DFT results

Si_ad on Si-terminated C49-TiSi$_{2}$(010), ideal cut, lowest-energy termination by r2SCAN (remark: not checked against measurements; this ideal face wouldn't be stable in equilibrium) → effective formation energy with chemical potentials set by the stoichiometric bulk crystal at 300 °C -0.86 eV
adsorbed Ca atom on Ca-terminated CaSi(110) (CrB structure), ideal cut, lowest-energy termination by PBEsol (remark: not checked against measurements; this ideal face wouldn't be stable in equilibrium) → effective formation energy with chemical potentials set by the stoichiometric bulk crystal at 300 °C 0.16 eV
ZrSi [Cmcm, No. 63], Zr–vacancy pair on the Si sublattice by r2SCAN (remark: this method missed its lab check on diffusion in compounds) → defect formation energy (effective), E$_{f}$^eff, for the on-stoichiometry crystal at 300 °C 5.76 eV
the Si vacancy on Si-terminated C40 VSi2(10-11), top atoms shifted to the lowest form found in the cut's own cell by RPBE (remark: not checked against measurements; uses lower magnetic states in which it wasn't relaxed; this form of the face wouldn't be stable in equilibrium) → effective formation energy with chemical potentials set by the stoichiometric bulk crystal at 300 °C 0.39 eV
Mo vacancy on Si-terminated A15 Mo3Si(210), ideal cut, lowest-energy termination by PBEsol (remark: not checked against measurements; this ideal face wouldn't be stable in equilibrium) → effective formation energy with chemical potentials set by the stoichiometric bulk crystal at 300 °C -0.24 eV
Al vacancy on Al-terminated D023 Al3Zr(110), ideal cut, lowest-energy termination by r2SCAN (remark: not checked against measurements) → effective formation energy with chemical potentials set by the stoichiometric bulk crystal at 300 °C 0.69 eV
Si vacancy on the Si/Ti-terminated (001) surface of FeB-type TiSi, ideal cut, lowest-energy termination by RPBE (remark: not checked against measurements; uses lower magnetic states in which it wasn't relaxed; this ideal face wouldn't be stable in equilibrium) → effective formation energy with chemical potentials set by the stoichiometric bulk crystal at 300 °C 1.35 eV